Simulation summary

r2SCAN+rVV10 run on Zr3In in P4/mmm, (110) surface finished: vacuum work function = 4.04 eV
r²SCAN run on Hf3CoGe3(113) surface in No. 12, NM calculation finished: vacuum work function = 4.45 eV
r2SCAN+rVV10 run on NdZnBi2(100) surface in No. 129 finished: vacuum work function = 4.05 eV
r²SCAN run on ThRhCd2(041) surface in No. 63 finished: vacuum work function = 3.85 eV